DFT results

crystal, symmetry, functional, result
orthorhombic LiBi3O8 (010) surface, Immm, r2SCAN+rVV10, ionization energy 7.87 eV
trigonal Zr4Si2P5, P-3m1, "a learned potential, on a structure that the potential relaxed and DFT didn't", "volume by a learned potential, on a structure that it relaxed and DFT didn't 19.31 Å³ per atom; formation energy by a learned potential, on a structure that it relaxed and DFT didn't -0.982 eV per atom; energy above rivals by a learned potential, on a structure that it relaxed and DFT didn't 161 meV per atom"
Hf(CO3)2, P21/c, r²SCAN, bulk modulus 26 GPa
triclinic Ba6Sr4V6O25, P1, r²SCAN, bulk modulus 47 GPa
monoclinic SrCa(O2)(OH)2, P2/m, r²SCAN, calculated band gap 3.49 eV
hexagonal Cd(SH)Cl, P6_3mc, r2SCAN+rVV10, electron effective mass 0.33 electron masses
triclinic TcSn15Ge8Si7Te, P1, r²SCAN, density 5.12 g/cm³; energy above competing phases 242 meV/atom; cohesive energy 3.61 eV/atom; states at Fermi level 0.04 per eV per atom
Ta9S, P4/nmm, r2SCAN+D4, formation energy -0.21 eV per atom
rhombohedral PdAlTe2, R-3m, r2SCAN+rVV10, volume 24.3 Å³ per atom
hexagonal KNbTe2 (11-20) surface, P6_3/mmc, r2SCAN+rVV10, ionization energy 3.70 eV
orthorhombic TiTa2C3, Immm, r²SCAN, formation energy -0.85 eV per atom
tetragonal Ti2RuAu2 (110) surface, I4/mmm, r²SCAN, surface energy 1.41 J/m²